DFT results

HSE06 predicts that the La-Rh-In-Ga compound La₃Rh₂InGa₂ (space group Amm2, orthorhombic) has a calculated electronic band gap of 0.00 eV. PBEsol gives V2Bi5O12 (space group C2/m) (no spin) a cell volume per atom of 13.9 Å³ per atom.